First-principles data

Crystal, Space group, Functional, Density [g/cm^3], Energy of cohesion [eV per atom]
Li3WO3F3, Cm, r2SCAN+rVV10, 4.80, 5.25